Calculated properties

PBEsol gives the band of the B-O stretch of O bonded to B and Si (mixed with the symmetric B-O stretch of OH bonded to B; one mode per cell) at the reacting site before the step B-O-H* + HfCl4 → B-O-HfCl3* + HCl (earlier: BCl3 binds at O-H and loses Cl as HCl, then H2O replaces the grafted group's Cl with OH, releasing HCl (twice)) on α-cristobalite SiO2(101) with 4.9 single silanols per nm² (1.6 nm² cell) (remark: not checked against measurements; rough, from few k-points) an infrared intensity (per cell, summed over both in-plane directions) of 330 km/mol.

PBEsol predicts that the band of the symmetric Mo-C stretch of C bonded to two C and two Mo (mixed with the symmetric Mo-C stretch of CH bonded to two C and two Mo; skeletal bend at CH bonded to two C and two Mo; one mode per cell) at the reacting site after the step C5H5* → C5H4* + H* (earlier: Cp is adsorbed alone) on pristine Mo(110) (supercell cross-section 1.1 nm²) (remark: not checked against measurements; the product may have lower forms) has an infrared intensity (per cell, field normal to the surface) of 0.2 km/mol.

PBEsol gives the band of the skeletal bend at Si bonded to three C and O (mixed with the motion of the slab's own bonds; one mode per cell) at the reacting site after the step O-H* + SiMe3(NMe2) → O-SiMe3* + HNMe2 on Si₀.₅Ge₀.₅(100) bearing OH at the Si end and H at the Ge end of each dimer, zigzagging along the dimer row (supercell cross-section 1.2 nm²) (remark: not checked against measurements; one random arrangement of the alloy; the product may have lower forms; rough, from few k-points) an infrared intensity (per cell, summed over both in-plane directions) of 1.0 km/mol.

PBEsol gives the band of the rock of CH3 bonded to C (mixed with the C-C stretch of CH3 bonded to C; N-C stretch of CH2 bonded to C and N; the 2nd highest in wavenumber of 3 such; one mode per cell) at the reacting site after the step O-H* + Hf(NEtMe)4 → O-Hf(NEtMe)3* + HNEtMe on OH/H-terminated Si(100)-(2×1) (one of each per dimer, all OH on the same side of the dimer row) (supercell cross-section 1.2 nm²) (remark: not checked against measurements; the product may have lower forms; rough, from few k-points) an infrared intensity (per cell, summed over both in-plane directions) of 10 km/mol.